LuAl (space group Pm-3m) by r2SCAN meta-GGA -> formation energy -0.41 eV per atom
TiV2C (space group P4/nmm, #129) by r2SCAN meta-GGA -> formation energy -0.49 eV per atom
V6C5 (space group P3112) by r2SCAN meta-GGA -> formation energy -0.66 eV per atom
Tl2Ge2O7 (space group Imma, #74) by r2SCAN meta-GGA -> formation energy -1.32 eV per atom
Ta8Ni7B6 (space group P-6, #174) by r2SCAN meta-GGA -> formation energy -0.29 eV per atom
Ta2Be (space group I4/mcm, #140) by r2SCAN meta-GGA -> formation energy -0.19 eV per atom
La2Y2O5(O2) (space group P-3m1, #164) by r2SCAN meta-GGA -> formation energy -3.34 eV per atom
Ta2Nb4SnC2P3 (space group P-6m2, #187) by r2SCAN meta-GGA -> formation energy -0.80 eV per atom
KY3ThCoNi2C9 (space group Pmn2_1, #31) by r2SCAN meta-GGA -> formation energy -0.30 eV per atom
W2B (space group I4/mcm, #140) by GGA-PBEsol -> formation energy -0.30 eV per atom; vs lab value: formation enthalpy -65.3 kJ/mol, or -0.226 eV/atom (tetragonal C16 CuAl2-type, 298 K)
TiTa3W4 (space group Im-3m, #229) by r2SCAN meta-GGA -> formation energy -0.04 eV per atom
HoPtAl2 (space group Cmcm, #63) by r2SCAN meta-GGA -> formation energy -1.09 eV per atom